DFT results

B1WC predicts that CsBr2 [C2/m, no. 12] (with the lattice vectors of FrBr2) has a calculated band gap of 3.19 eV.